Calculated properties

PET-OMat-S+D3(BJ) (machine-learned potential) predicts that rhombohedral La₂FeCoO₆(11-20) [R-3, no. 148] (10.9 Å film) has a specific surface energy of 1.32 J m⁻². DFT-r2SCAN gives Ta3NbPt12 [Fmm2] a cell volume per atom of 15.6 Å^3/atom. DFT-r2SCAN gives a substitutional selenium impurity at the cadmium site in wurtzite CdTe [P6₃mc, no. 186] (1 in 18) an a-axis lattice constant of 4.616 angstrom, a cell length c of 7.695 angstrom, an average distance from the impurity site to the 4 nearest atoms of 2.998 angstrom and a per-atom volume change ΔV/V_0 of 0.589 %. r2SCAN+D3(BJ)-ATM predicts that tetragonal Cd₄HgTe₅(100) [I-4m2, no. 119] (9.2 Å film) (remark: doubtful: it includes the strain energy of another functional's geometry) has a specific surface energy of 0.32 J m⁻². DFT-PBEsol gives a neutral aluminum-site vacancy (next to 10 Al and 2 Ti) in cubic TiAl₇ [Fm-3m, no. 225] (32-atom cell) a DOS near E_F (about ±0.4 eV) of 0.584 states/eV per atom. MACE-MPA-0 (machine-learned potential) gives trigonal Mn₆CN₂(11-20) [P-31m, no. 162] (7.1 Å film) a specific surface energy of 1.71 J m⁻². DFT-r2SCAN predicts that a neutral silver-site vacancy in monoclinic NaAgV₂O₄F₄ [P2/c, no. 13] (48-atom cell) has a net magnetic moment of the simulation cell (spin only) of 1 Bohr magnetons and a largest single-site spin moment (m_max) of 0.244 Bohr magnetons. r2SCAN+rVV10 gives rhombohedral V₆Fe₇ [R-3m, no. 166] (remark: doubtful) a DOS near E_F (about ±0.4 eV) of 0.928 states/eV per atom, a degree of spin polarisation around E_F of 10.82 % and a largest single-site spin moment (m_max) of 2.524 Bohr magnetons. r2SCAN+SOC gives the (010) surface of SrAgAl2Si [Imm2] (10.9 Å film) a specific surface energy of 0.94 J m⁻². DFT-HSE06 predicts that the (010) surface of GaAl2PSb2 [Cm] (4.2 Å film) has a theoretical minimum direct energy gap of 2.209 eV. r2SCAN+SOC predicts that a substitutional germanium impurity at the aluminum site (site 1 of 3) in hexagonal WAl₅ [P6₃22, no. 182] (1 in 40) has a substitution energy of 1.06 eV. TPSS predicts that monoclinic Pt₂Co₃Ni₂Al₇ [P2/m, no. 10] has a theoretical energy gap of 0.00 eV.